Computed values

Calculations on Te substituting for Se (next to 1 Sn and 2 Ta) in VSn2TaSe8 [P2/m] (1 in 16) with r2SCAN+D3(BJ) yield a substitution energy E_sub of 0.64 eV.

With r²SCAN, we obtain for Rh substituting for Ta (site 1 of 2) in 6R-TaSe2 [R3m] (1 in 8) (remark: doubtful: the cells may differ in a second way, such as a distortion that only some of them made, so their differences needn't come from the stated change) an average DOS within approximately ±0.4 eV of the Fermi level of 0.434 states/eV per atom.

With mBEEF, we obtain for the HfFeGe(1 0 0) surface [I4/mmm] (3.7 Å film) an average DOS within approximately ±0.2 eV of the Fermi level of 0.758 states/eV per atom, a spin polarization near EF of -15.82 % and a highest spin moment of any atom of 2.123 Bohr magnetons.

With r²SCAN, we obtain for the (101) surface of Ag4Al3 [I4/mmm] (8.5 Å film) a mean nearest-neighbour (NN) spacing of 2.710 Å, a film thickness t from the outermost nuclear positions of 7.715 Å and a shortest nearest-neighbor distance of 2.639 Å.

Calculations on zinc telluride with rMS-RPBEl yield a calculated widest gap in the density of states around EF of 1.530 eV and a calculated ε(lowest unoccupied) − ε(highest occupied) of 1.530 eV. In the lab, ZnTe (F-43m) shows a band gap of 2.25 eV (cubic, 300 K).

With PBEsol, we obtain for the (100) surface of YCo2BGe [I4mm] (7.4 Å film) a work function of 3.86 eV.

Calculations on a neutral O interstitial in Pb4SnS4Se [C2/m] (30-atom cell, from the pure elements) with SCAN+rVV10 (remark: doubtful: it includes the strain energy of another functional's geometry) yield an E_f of -0.70 eV.

Calculations on Zn substituting for Pt in RuRh2Pt [I4/mmm] (12.5% Zn) with BEEF-vdW yield an average DOS within approximately ±0.4 eV of the Fermi level of 1.257 states/eV per atom.

With BEEF-vdW, we obtain for the CoGaGe(1 1 0) surface [F-43m] (7.9 Å film) a work function of 4.75 eV.

Calculations on the (10-10) surface of CrRh5 [P-62m] (12.0 Å film) with PBEsol yield a work function of 4.62 eV.

Calculations on a neutral Zr-site vacancy (site 2 of 2) in Zr2Ta2WC5 [Cm] (30-atom cell, from the pure elements) with r2SCAN+rVV10 yield an E_f of 6.21 eV.

With rMS-RPBEl, we obtain for the InAl4As2Sb3(0 1 0) surface [Cm] (6.4 Å film) (remark: doubtful: it includes the strain energy of another functional's geometry) a surface energy of 0.54 J m-2.

With DD-r2SCANH, we obtain for a neutral Hg-on-Zn antisite in Hg2Zn2OF6 [Fd-3m] (44-atom cell) a calculated widest gap in the density of states around EF of 3.732 eV and a calculated ε(lowest unoccupied) − ε(highest occupied) of 3.732 eV.

With SCAN+rVV10, we obtain for a free-standing 2D crystal of CuNb2Se6 [C2/m] (1 layer) a work function of 5.21 eV.

With PBEsol, we obtain for Ge substituting for Ga in silver gallium telluride [I-42d] (1 in 8) a calculated ε(lowest unoccupied) − ε(highest occupied) of 0.000 eV.

With PBEsol, we obtain for the Ir3Pt(11-20) surface [R-3m] (5.5 Å film) a surface energy of 3.10 J m-2.

With PBEsol, we obtain for Cu substituting for Ir in Mn2IrCo2PtAl2 [P-4m2] (1 in 4) an average DOS within approximately ±0.4 eV of the Fermi level of 0.466 states/eV per atom, a spin polarization near EF of 43.92 %, a total spin magnetic moment of the cell of 35.26 Bohr magnetons and a highest spin moment of any atom of 3.174 Bohr magnetons.

With r²SCAN, we obtain for Hf2Pt9Bi [P4/mmm] a cell length a of 4.043 Å and a cell parameter along the c axis of 12.22 Å.

With HSEsol, we obtain for the La3RuIn(10-10) surface [P6_3/mmc] (19.5 Å film) an average DOS within approximately ±0.2 eV of the Fermi level of 0.503 states/eV per atom.

With PBEsol, we obtain for the SrPd2Sb(1 0 0) surface [Pnma] (11.6 Å film) an average DOS within approximately ±0.2 eV of the Fermi level of 0.564 states/eV per atom.

Calculations on Cs3RbMg4P4 [I4mm] with PET-OMat-S (machine-learned potential) yield a volume per atom of 29.6 Å³/atom.

With PET-OMAD-S (machine-learned potential), we obtain for Ag2HgGeTe2S2 [C2] a ΔHf of -0.12 eV per atom.

Calculations on BSiGeAs [P-4] with r²SCAN yield a volume per atom of 17.0 Å³/atom.

With vdW-DF-C09, we obtain for Ge substituting for In in BaCa2Mg2In2 [R-3m] (1 in 8) an average DOS within approximately ±0.4 eV of the Fermi level of 0.543 states/eV per atom.